Computed values

reaction H2O* + O* → 2 OH* on Si-terminated Mo3Si(110) precovered with 11.8 O per nm², A = 1.35 nm²
functional: rev-vdW-DF2
remark: this method missed its lab check on clean surfaces' barriers; the layer has a lower arrangement that the search missed; the surface itself rearranges; the layer rearranges into a higher form than its reference, and a lower one may exist; the top lies below the separated reactants or products
change in transition-state energy from the clean surface, with both energies relative to the gas: -0.19 eV

HCOOH* + F* → HCOO* + HF* over Mo(321) at an F precoverage of 10.8 per nm², A = 1.11 nm²
functional: rev-vdW-DF2
remark: this method missed its lab check on clean surfaces' barriers; it binds differently on the clean surface
change in transition-state energy from the clean surface, with both energies relative to the gas: 2.36 eV

the reaction Ru(CH2CHCH2)2(cod)* → Ru(CH2CHCH2)(CH2CCH2)(cod)* + H* on Ru(0001) precovered with 7.5 O per nm², 1.59 nm² cell, cod: 1,5-cyclooctadiene
functional: r²SCAN+rVV10//rev-vdW-DF2
remark: the same calculation in rev-vdW-DF2 missed its lab check on clean surfaces' barriers; it binds differently on the clean surface
change in transition-state energy from the clean surface, with both energies relative to the gas: 0.68 eV

reaction Rh(EtCp)(cod)* → Rh(cyclo[CH2CH2CHCHCH2CHCHCH])(EtCp)* + H* on Rh(111) precovered with 5.7 NH per nm², 1.57 nm² cell, cod: 1,5-cyclooctadiene
functional: rev-vdW-DF2
remark: this method missed its lab check on clean surfaces' barriers; it binds differently on the clean surface
change in transition-state energy from the clean surface, with both energies relative to the gas: 1.02 eV

reaction MoF$_{6}$* → MoF$_{5}$* + F* on Si-terminated tetragonal MoSi$_{2}$(112) precovered with 3.2 N(CH$_{3}$)$_{2}$ per nm², A = 1.24 nm²
functional: RPBE//rev-vdW-DF2
remark: the saddle is mainly another motion than the bond's breaking; the clean surface's value is doubtful; it binds differently on the clean surface
change in transition-state energy from the clean surface, with both energies relative to the gas: 0.86 eV

reaction NiCp(NO)* → Ni(cyclo[CCHCHCHCH])(NO)* + H* on Al/Ni-terminated NiAl(110) precovered with 22.4 Ni per nm², A = 0.94 nm²
functional: RPBE//rev-vdW-DF2
remark: the surface itself rearranges; the layer rearranges into a higher form than its reference, and a lower one may exist; it binds differently on the clean surface
change in transition-state energy from the clean surface, with both energies relative to the gas: -3.37 eV

the reaction WOCl4* → WCl4* + O* on Si-terminated tetragonal WSi2(112) precovered with 5.6 I per nm², 1.24 nm² cell
functional: optB88-vdW//rev-vdW-DF2
remark: the same calculation in rev-vdW-DF2 missed its lab check on clean surfaces' barriers; the layer has a lower arrangement that the search missed; the barrier may be too high, as the path starts above the reactants' lowest state; the surface itself rearranges; the layer rearranges into a higher form than its reference, and a lower one may exist; may include a further rebuilding of the surface; the clean surface was searched harder than the layer; it binds differently on the clean surface
change in transition-state energy from the clean surface, with both energies relative to the gas: 1.56 eV

reaction Ir(MeCp)(cod)* → Ir(cyclo[C(CH2)CHCHCHCH])(cod)* + H* on Ir(111) precovered with 3.7 NH per nm², 1.61 nm² cell, cod: 1,5-cyclooctadiene
functional: rev-vdW-DF2
remark: this method missed its lab check on clean surfaces' barriers; the layer has a lower arrangement that the search missed; the search may have missed a lower arrangement of the layer; it binds differently on the clean surface
change in transition-state energy from the clean surface, with both energies relative to the gas: 0.82 eV

reaction Sc(MeCp)3* → Sc(MeCp)2* + (MeCp)* on Al/Sc-terminated Al3Sc(111) precovered with 2.5 CH3CH(CH2)CH3 per nm², A = 2.03 nm²
functional: RPBE//rev-vdW-DF2
remark: the barrier may be too high, as the path starts above the reactants' lowest state; only an estimate, as no saddle converged; the clean surface's value is doubtful
change in transition-state energy from the clean surface, with both energies relative to the gas: 1.64 eV

reaction Ti(N(CH3)2)3(Cp)* + H* → Ti(N(CH3)2)3* + CpH* on Si-terminated C54-TiSi2(111) precovered with 13.2 H per nm², A = 1.82 nm²
functional: RPBE//rev-vdW-DF2
remark: the layer has a lower arrangement that the search missed; the surface itself rearranges; the layer rearranges into a lower form than its reference; the search may have missed a lower arrangement of the layer; may include a further rebuilding of the surface; the clean surface's value is doubtful; the barrier may be too low, as DFT didn't follow the whole path; only an estimate, as no saddle converged; it binds differently on the clean surface; the clean surface's cell may differ in width
change in transition-state energy from the clean surface, with both energies relative to the gas: -0.54 eV

reaction Ni(EtCp)2* → Ni(cyclo[C(CHCH3)CHCHCHCH])(EtCp)* + H* on Ni/Si-terminated NiSi(111) precovered with 2.6 Si per nm², A = 1.54 nm²
functional: RPBE//rev-vdW-DF2
remark: the clean surface was searched harder than the layer
change in transition-state energy from the clean surface, with both energies relative to the gas: 0.32 eV

the reaction TaI* → Ta* + I* on Si-terminated TaSi2(10-12) precovered with 15.7 Si per nm², 1.53 nm² cell
functional: rev-vdW-DF2
remark: this method missed its lab check on clean surfaces' barriers; the surface itself rearranges; counts from the reactant's rearranged layer; the top may be too high, as its layer is in a higher form than the reactant's; the layer is metastable
change in transition-state energy from the clean surface, with both energies relative to the gas: -0.96 eV

reaction Al(CH3)2Cl* → Al(CH3)Cl* + CH3* on Al-terminated RuAl(100) precovered with 1.9 dmbd per nm², 1.61 nm² cell, dmbd: 2,3-dimethylbutadiene
functional: rev-vdW-DF2
remark: this method missed its lab check on clean surfaces' barriers; the clean surface's cell may differ in width
change in transition-state energy from the clean surface, with both energies relative to the gas: 0.11 eV

reaction AlCl3* → AlCl2* + Cl* on Al-terminated θ-CuAl2(001) precovered with 2.2 dmap per nm², 1.83 nm² cell, dmap: 1-dimethylamino-2-propoxide
functional: r²SCAN+rVV10//rev-vdW-DF2
remark: the same calculation in rev-vdW-DF2 missed its lab check on clean surfaces' barriers; the layer rearranges into a higher form than its reference, and a lower one may exist; the clean surface's cell may differ in width
change in transition-state energy from the clean surface, with both energies relative to the gas: -0.16 eV

H loss from SiHCl$_{3}$* to give SiCl$_{3}$* and H* on the Si-terminated (10$\bar{1}$2) facet of NbSi$_{2}$ already carrying 6.5 Br adatoms per nm², A = 1.53 nm²
functional: rev-vdW-DF2
remark: this method missed its lab check on clean surfaces' barriers; the barrier may be too high, as the path starts above the reactants' lowest state; the surface itself rearranges; the layer rearranges into a higher form than its reference, and a lower one may exist; the clean surface's value is doubtful
change in transition-state energy from the clean surface, with both energies relative to the gas: 1.24 eV

surface reaction C$_{2}$H$_{5}$(a) → C$_{2}$H$_{4}$(a) + H(a) on the Si termination of NiSi$_{2}$(111) in the presence of 15.6 preadsorbed Si atoms per nm², A = 1.15 nm²
functional: optB88-vdW//rev-vdW-DF2
remark: the same calculation in rev-vdW-DF2 missed its lab check on clean surfaces' barriers; the barrier may be too high, as the path starts above the reactants' lowest state; the surface itself rearranges
change in transition-state energy from the clean surface, with both energies relative to the gas: 0.21 eV